DFT results

Formula & System & Method & Remark & Ru–H bond length of the newly formed bond in the product [Å] \\
\hline
amorphous HfO2 with 6.7 OH per nm², carrying the product of O-H* + Ru(C6H6)(chd) → O-Ru(C6H6)(chd·H)* & reaction Ru(C6H6)(chd·H)* + H2 → Ru(chd·H)(H2)* + C6H6 (with the co-reactant's H-H bond parted), 1.19 nm² cell & r2SCAN+rVV10 & a structure isn't fully relaxed; one patch of a glass that a learned potential made & 1.55 \\